Calculated properties

interstitial H in amorphous InGaZnO4 (cooled at 3 K/ps), charge -1, as a hydroxyl whose O is bonded to Zn at 1.94 Å, In at 2.41 Å, with the next O 1.84 Å from H by DFT (r2SCAN) (remark: a learned potential made the glass; this method's wavenumbers just missed their lab check) => harmonic O-H stretching frequency 3604 1/cm, O-H bond length 0.971 Å, net Bader charge of H 0.56 e